Simulation summary

| Crystal | Space group | Case | Theory | Remark | Result |
|---|---|---|---|---|---|
| La(NH2)2⁺ + NH2 dissociation channel of isolated La(NH2)3⁺ | - | - | ωB97M-V//ωB97X-D3(BJ) | not checked against measurements | reaction energy for dissociation at 0 K 1.25 eV |
| clean rutile TiO2(110) surface | - | etch step SF4(g) → F (on 1 Ti) + SF3 (on 1 O) (SF4 breaking its S-F bond), 1.15 nm² cell | ωB97M-V//r2SCAN+rVV10 | not checked against measurements; sensitive to the slab's thickness | adsorption energy before reaction (negative if bound) -0.89 eV; reaction energy referenced to the separated reactants -1.59 eV |
| silicon | Fd-3m | cleavage along a (111) plane doped with C at Si sites, 1.95 C per nm² or 1 per 4 primitive cells of the plane, neutral cell, cut between atomic planes 2.36 Å apart | r2SCAN | - | normal traction T_n at rigid opening δ = 0.25 Å 18.7 GPa; normal traction T_n at rigid opening δ = 0.45 Å 23.1 GPa; normal traction T_n at rigid opening δ = 0.56 Å 23.6 GPa; normal traction T_n at rigid opening δ = 0.65 Å 23.4 GPa; normal traction T_n at rigid opening δ = 0.9 Å 21.2 GPa; normal traction T_n at rigid opening δ = 1.4 Å 12.8 GPa |
| amorphous In-Ga-O with In:Ga = 3:1 | - | O atom (bonded to 3 In and 1 Ga at 1.86 to 2.30 Å), defect-free, quenched sample 4 | r2SCAN | such values missed their lab check; a learned potential made the glass | electric quadrupole coupling constant C_Q of the O-17 nucleus -2.29 MHz; EFG tensor asymmetry 0.20 |
| Te-doped tetragonal HfO2 (P42/nmc) with 3.12% of the cation sites substituted | - | stress-free, one quasi-random Hf31TeO64 cell | HSE06 | the same calculation in r2SCAN+rVV10 missed its lab check; the tetragonal cell is distorted, and is tetragonal only on average; the cell is held, and may deform if free; linear only in small fields; functionals disagree widely | average clamped static dielectric constant 28.1; minimum principal static dielectric constant (clamped, constant strain) 19.1; intermediate principal static κ at fixed strain 31.9; largest principal low-frequency dielectric constant, clamped (fixed strain) 33.5 |
| Ti site occupied by Al in a stack of amorphous Al2O3 between two TiN(001) contacts | - | in the electrode's outer plane at interface 1, at a site bonded to 5 N + 1 O, 8.6×10¹³ per cm² | PBEsol | one site in one model; only its sign was checked against measurements | change in electron barrier height, ΔΦ_B,n (positive = higher EWF) -0.04 eV |
| gaseous AgCl(PH3) | - | name: chloro(phosphine)silver | ωB97M-V//ωB97X-D3(BJ) | - | RMS radius of the excess-electron orbital in the relaxed anion 2.8 Å |
| gaseous Si(SiCl3)⁻ | - | triplet, anion of: (trichlorosilyl)silicon | ωB97M-V//ωB97X-D3(BJ) | the singlet is spin-contaminated, so the true gap is probably about twice this | singlet–triplet electronic energy gap (E_S − E_T) 0.30 eV |
| amorphous Si3N4 with 4.3×10¹⁴ cm⁻² NH2 and 4.3×10¹⁴ cm⁻² NH | - | reaction N-H* + Ru(EtCp)(NC4H4) → N-Ru(NC4H4)* + EtCpH (Ru(EtCp)(NC4H4) = (ethylcyclopentadienyl)(pyrrolyl)ruthenium), 1.16 nm² cell, gas at 10 Pa | transition-state theory on r2SCAN+rVV10 | this method missed its lab check on sticking probabilities; a structure isn't fully relaxed; its edge-sharing tetrahedra may be unusually reactive; one patch of a glass that a learned potential made; the product can fall back, so it assumes a further step that takes 1 s; the slab has a lower form; with estimated vibrations | log10(r_net / s⁻¹) per site at 150 °C, competing reactions neglected -24.8; log10(r_net / s⁻¹) per site at 250 °C, competing reactions neglected -22.9; log10(r_net / s⁻¹) per site at 350 °C, competing reactions neglected -21.4; log10(r_net / s⁻¹) per site at 450 °C, competing reactions neglected -18.5 |
| hydroxylated α-cristobalite SiO2(101) with 4.9 single silanols per nm² | - | etch step (*NH)(*O)2SiF + HF(g) + HF(g) → (*O)2SiF2···*NH2 + HF(g) (HF adding across the Si-N back bond, with a second HF as the proton's relay; NH in place of one of the site's O neighbours), 1.63 nm² cell | transition-state theory on rev-vdW-DF2//r2SCAN+rVV10 | r2SCAN+rVV10 missed its lab check on barriers; the products lie above the transition state | log10 of the rate constant (s⁻¹) from the adsorbed state at 25 °C 3.2; log10 of the rate constant (s⁻¹) from the adsorbed state at 250 °C 6.8; log10 of the rate constant (s⁻¹) from the adsorbed state at 600 °C 8.7 |
| the gas-phase dissociative electron attachment e⁻ + Me2C=CH2 → CH3C(CH)CH3 + H⁻ | - | parent molecule: isobutene | r2SCAN-D4//ωB97X-D3(BJ) | not checked against measurements | 0 K thermochemical threshold energy 3.88 eV |
| bare Mo(110) | - | C atom (bonded to 3 H and C) of intact adsorbed BuNH2, coverage 0.89 per nm² | r2SCAN ΔSCF on r2SCAN+rVV10 geometries | its lab check passed, but had no case like this; the hole is probably overscreened in this small cell | C 1s binding energy (referenced to the Fermi level, calibrated to one measured line) 284.96 eV |